First-principles data

With DFT (LDA), we obtain for AlH₃ (space group R3̄c, #167) (-2.4% biaxial strain in the (0001) plane) an effective mass of electrons of 0.31 m_0.
With DFT-PBE, we obtain for MoCr₂Si₆ (space group C222, #21) (+1% biaxial strain in the (001) plane) an E(ε) − E(0) of 2.995 meV per atom and a mean in-plane stress σ∥ (positive = tensile) of 3.860 GPa.